r²SCAN predicts that interstitial O in amorphous In2O3 (at a site where it rests at charge 0 as a peroxide ion, with O bonded to In at 2.15 Å, In at 2.40 Å, and O bonded to In at 2.20 Å, In at 2.23 Å, In at 2.26 Å) (remark: a learned potential made the glass; not checked against measurements, and a related check on crystals missed; one site in one model) has a transition level above valence band (0/-2) of 0.53 eV.
r²SCAN gives the Cu_i–Mg_Hf center in baddeleyite-type HfO2 (in its lowest form at each charge) (remark: not checked against measurements) a transition level above valence band (+1/0) of 0.82 eV, a pressure coefficient of the transition level's height above the valence band (+1/0) of 2 meV/GPa and a pressure coefficient of the transition level's depth below the conduction band (+1/0) of 3 meV/GPa.
DD-r²SCAN gives Co_Si in orthorhombic N2OSi2 in Cmc21, No. 36 (in its lowest form at each charge) (remark: not checked against measurements) a transition level above valence band (0/-1) of 1.87 eV, a pressure coefficient of the transition level's height above the valence band (0/-1) of 26 meV/GPa and a pressure coefficient of the transition level's depth below the conduction band (0/-1) of 38 meV/GPa.
HSE06 predicts that the H_i–V_N center in hexagonal GaN (net spin 0 μB at charge +2 and 1 μB at charge +1) (remark: one charge is never the lowest (negative U)) has a transition level above valence band (+2/+1) of 2.53 eV and a transition level below conduction band (+2/+1) of 0.68 eV.
HSE06 gives Ta_Dy in cubic Dy2O3 in Ia-3, No. 206 (on the 24d site with 6 O neighbours at a mean 2.28 Å) (remark: spin-orbit coupling matters here, and is left out; less sure for a partly filled d or f shell; the host's gap may be too narrow) a transition level above valence band (0/-1) of 5.17 eV and a transition level below conduction band (0/-1) of 0.30 eV.
HSE06 predicts that W_i in wurtzite CdSe (remark: a lower state may be missing; spin-orbit coupling matters here, and is left out; less sure for a partly filled d or f shell; this method missed its lab check) has a transition level above valence band (+3/+2) of 1.35 eV and a transition level below conduction band (+3/+2) of 0.24 eV.
HSE06 predicts that substitutional defect As_Sn in an unsupported 1T-SnS2 sheet one monolayer thick (remark: such values missed their lab check) has a transition level above valence band (+1/0) of 0.95 eV, a transition level below conduction band (+1/0) of 1.58 eV, a transition level relative to the vacuum level (+1/0) of -6.50 eV, a transition level above valence band (0/-1) of 1.59 eV, a transition level below conduction band (0/-1) of 0.93 eV and a transition level relative to the vacuum level (0/-1) of -5.85 eV.
HSE06 gives the H_i–C_O center in quartz (O2Si) in P3221, No. 154 (in its lowest form at each charge) (remark: not checked against measurements) a transition level above valence band (0/-1) of 5.13 eV, a pressure coefficient of the transition level's height above the valence band (0/-1) of 22 meV/GPa and a pressure coefficient of the transition level's depth below the conduction band (0/-1) of 83 meV/GPa.
HSE06 gives Au_Hf in orthorhombic HfO4Zr in Cmmm, No. 65 (remark: spin-orbit coupling matters here, and is left out; less sure for a partly filled d or f shell; the host's gap may be too narrow) a transition level above valence band (+1/-1) of 1.72 eV, a transition level below conduction band (+1/-1) of 3.60 eV, a transition level above valence band (-1/-2) of 2.77 eV, a transition level below conduction band (-1/-2) of 2.55 eV, a transition level above valence band (-2/-3) of 3.44 eV and a transition level below conduction band (-2/-3) of 1.88 eV.
r²SCAN predicts that an extra Al atom in amorphous MgAl2O4 (mean over cells' lowest sites) (remark: not checked against measurements; a learned potential made the glass; a charge between them is left out, as it didn't stay on the guest) has a transition level above valence band (+3/+1) of 3.37 eV.
r²SCAN gives the O_C–B_Si center in 4H-CSi (in its lowest form at each charge) (remark: not checked against measurements) a transition level above valence band (+1/0) of 2.30 eV, a pressure coefficient of the transition level's height above the valence band (+1/0) of 6 meV/GPa and a pressure coefficient of the transition level's depth below the conduction band (+1/0) of -3 meV/GPa.
r²SCAN gives a vacancy of Si next to interstitial H in diamond cubic Si in Fd-3m (net spin 1 μB at charge 0 and 2 μB at charge -1) (remark: the spin is unsure; this method missed its lab check) a transition level above valence band (0/-1) of 0.55 eV and a transition level below conduction band (0/-1) of 0.23 eV.